Computed values

We ran GGA-PBEsol on BaTi₂Sb₂S in P4/mmm, No. 123 (+1.6% uniaxial strain along [001]) and found that its N(E) within ~0.2 eV of EF is 0.955 states/eV per atom, its spin polarisation of the electronic states near the Fermi level is 28.18 %, its maximum local spin moment is 0.492 μB, its strain energy per atom is 1.431 meV/atom and its uniaxial tensile stress (negative in compression) is 1.064 GPa.

We ran GGA-PBE on Al₄C₂Ge in R3m, No. 160 (at 4 GPa) and found that its N(E) within ~0.2 eV of EF is 0.272 states/eV per atom.

We ran GGA-PBE on WTi₂VSi₄ in Pmm2, No. 25 and found that its N(E) within ~0.2 eV of EF is 0.510 states/eV per atom.

When Pd3Au3Sn2 in Pmm2 (at 8 GPa) is calculated with GGA-PBE, the N(E) within ~0.2 eV of EF is 0.367 states/eV per atom.

When CoPtCu₂ in P4mm, No. 99 is calculated with vdW-DF-C09, the N(E) within ~0.2 eV of EF is 0.672 states/eV per atom, the ⟨vF⟩ is 3.599 10⁵ m/s, the spin polarisation of the electronic states near the Fermi level is -42.32 % and the maximum local spin moment is 1.587 μB.

We ran GGA-PBEsol on MnFePtNi₅ in Pmm2, No. 25 and found that its N(E) within ~0.2 eV of EF is 0.755 states/eV per atom, its spin polarisation of the electronic states near the Fermi level is -26.46 % and its maximum local spin moment is 3.252 μB.

When Hf₃W₃Zn₄ in Amm2, No. 38 is calculated with GGA-PBE, the N(E) within ~0.2 eV of EF is 0.926 states/eV per atom.

We ran GGA-PBEsol on TiNbSi₄ in F222, No. 22 and found that its N(E) within ~0.2 eV of EF is 0.255 states/eV per atom.

We ran DFT-LDA on Se in C2/m (remark: doubtful: the k-mesh, or the interpolation on it, may be too coarse) and found that its N(E) within ~0.2 eV of EF is 0.159 states/eV per atom.

When CoRhAl₂ in P4/mmm, No. 123 is calculated with AM05, the N(E) within ~0.2 eV of EF is 0.392 states/eV per atom, the ⟨vF⟩ is 3.330 10⁵ m/s, the spin polarisation of the electronic states near the Fermi level is 16.12 % and the maximum local spin moment is 0.226 μB.

When PbSi2C2Sn in Imm2 is calculated with r2SCAN meta-GGA, the N(E) within ~0.2 eV of EF is 0.175 states/eV per atom.

We ran r2SCAN meta-GGA on vanadium dioxide (VO₂) in I4₁/amd, No. 141 and found that its N(E) within ~0.2 eV of EF is 0.406 states/eV per atom, its spin polarisation of the electronic states near the Fermi level is 100 % and its maximum local spin moment is 1.128 μB.